Computed values

| compound | symmetry | method | remark | result |
|---|---|---|---|---|
| YZrAu₂ | Amm2 | r²SCAN | - | formation energy -0.73 eV per atom |
| BaPrNpO₆ | P3̄1c | r²SCAN | 4f levels left out | energy above hull 106 meV/atom; density 6.14 g/cm³ |
| LiEu₂Si₃ | C2/m | r²SCAN | - | mean Bader charge (Li) 0.84 e; mean Bader charge (Eu) 1.27 e; mean Bader charge (Si) -1.13 e |
| K2PtNp3O12 | R-3m | r²SCAN | - | magnetisation 0.037 T |
| CsGeNbS₅ | P1̄ | r2SCAN+rVV10 | - | electron mass (at 5° from a) 0.24 m_e; electron mass (at 19° from the normal to the ac plane) 1.7 m_e; electron mass (normal to the ab plane) 36 m_e |
| YPdCuSi2 | I-4m2 | r²SCAN | - | nearest neighbours (Si–Si) 2.33 Å; nearest neighbours (Cu–Si) 2.42 Å; nearest neighbours (Pd–Si) 2.42 Å; nearest neighbours (Y–Si) 3.08 Å |
| CrWO₄ | P2₁/c | r2SCAN+U | - | electrons per atom (filled shells, Cr 3d) 4.0; band centre from the valence band top (filled shells, Cr 3d) -2.81 eV; electrons per atom (filled shells, W 5d) 3.2; band centre from the valence band top (filled shells, W 5d) -4.99 eV; electrons per atom (filled shells, O 2p) 4.9; band centre from the valence band top (filled shells, O 2p) -4.47 eV |
| C₁₀H₁₂N₄O | P2/c | r2SCAN+rVV10 | - | mean electron effective mass 2.30 electron masses |
| Pb(OH)Br | Pnma | r²SCAN | - | elastic constant (C11) 45.5 GPa; elastic constant (C12) 23.0 GPa; elastic constant (C13) 20.4 GPa; elastic constant (C22) 55.9 GPa; elastic constant (C23) 19.9 GPa; elastic constant (C33) 45.4 GPa |
| Sr₃Cu₂Ge₄ | C2/m | r²SCAN | - | reflectance (450 nm) 40 %; reflectance (550 nm) 43 %; reflectance (633 nm) 40 %; reflectance (650 nm) 38 % |
| FeMoCl₆ | P3̄1c | r2SCAN+U+rVV10 shifted to the HSE06 gap | - | refractive index at 589 nm (across c) 2.11; refractive index at 589 nm (along c) 1.90 |
| AgCrZrS4 | Imma | r2SCAN shifted to the HSE06 gap | - | calculated onset above band gap 0.09 eV; onset of direct absorption at 10 per μm 2.17 eV; direct absorption at 589 nm 7.2 per μm; efficiency of an ideal solar cell 0.5 μm thick by direct absorption 29.6 % |
| ThNi₂B₂C | I4/mmm | r²SCAN | - | states at the Fermi level 0.54 per eV per atom |
| Y3Au2Ga4 | C2/m | r²SCAN | - | volume 20.7 Å³ per atom |
| Pd₂Pt₂Sn | C2/m | r²SCAN | - | colour CIELAB (L*) 82; colour CIELAB (a*) -1; colour CIELAB (b*) 7; colour CIELAB (C*) 8 |
| La5Ga2Te | I4/mcm | r²SCAN | - | volume 31.1 Å³ per atom |